β-Si3N4 (0001) with surface densities of 6.0 nm⁻² for NH2 and 6.0 nm⁻² for NH, N atom (in C2H10HfN3; bonded to 2 C and Hf; accepting an H bond from N) of the adsorbed product of the step N-Hf(NH2)(NMe2)2* + NH3 → N-Hf(NH2)2(NMe2)* + HNMe2 (earlier: Hf(NMe2)4 binds at N-H and loses NMe2 as HNMe2, then NH3 replaces the grafted group's NMe2 with NH2, releasing HNMe2), coverage 0.67 × 10¹⁴ cm⁻² | r2SCAN on r2SCAN+rVV10 geometries (remark: the product may have lower forms) | ground-state q_Bader(N) -1.30 e | Bader charge of N with the core hole (hole charge included) -1.20 e | increase in the adsorbate's Bader electron population with the core hole (an overestimate of the charge transfer) 0.16